First-principles data

Within r2SCAN, orthorhombic lanthanum sesquioxide (space group Pbcn) is found to have a static permittivity of 26. Measurements on La2O3 (P-3m1) find a static permittivity of 30 (approximate).
rhombohedral InGa3BSb5 (space group R3m) was studied in PBEsol, where its density of states within about 0.2 eV of the Fermi level equals 0.073 states/eV per atom.